DFT results

With r2SCAN meta-GGA, we obtain for monoclinic Pt4Ag5 in No. 8 a mean atomic volume of 16.2 A^3/atom. With r2SCAN+U, we obtain for orthorhombic Cu2NpIrO8 in No. 65 a mean atomic volume of 11.8 A^3/atom. Calculations on orthorhombic BaMg10Ag2 in No. 69 with r2SCAN meta-GGA yield a mean atomic volume of 23.8 A^3/atom. Calculations on hexagonal La3AuGa3Ge2 in No. 189 with r2SCAN meta-GGA yield a mean atomic volume of 23.3 A^3/atom. With r2SCAN meta-GGA, we obtain for PbCePa2O8 in I-4m2 a mean atomic volume of 13.7 A^3/atom. Calculations on trigonal Cs3HoNb2O8 in No. 164 with r2SCAN meta-GGA yield a mean atomic volume of 20.4 A^3/atom. With r2SCAN meta-GGA, we obtain for tetragonal Ba2MgAu3In4 in No. 115 a mean atomic volume of 26.8 A^3/atom. Calculations on orthorhombic Rb2LiYSb2 in No. 72 with r2SCAN+rVV10 yield a mean atomic volume of 36.6 A^3/atom. With r2SCAN+rVV10, we obtain for rhombohedral K3Pu3GeS8 in No. 166 a mean atomic volume of 27.1 A^3/atom. With r2SCAN meta-GGA, we obtain for tetragonal HfTiRh in No. 129 a mean atomic volume of 16.9 A^3/atom. With r2SCAN meta-GGA, we obtain for Ba2Sc2O5 in C2/c a mean atomic volume of 17.6 A^3/atom. With r2SCAN meta-GGA, we obtain for Ta8Ir in I4/mmm a mean atomic volume of 17.5 A^3/atom.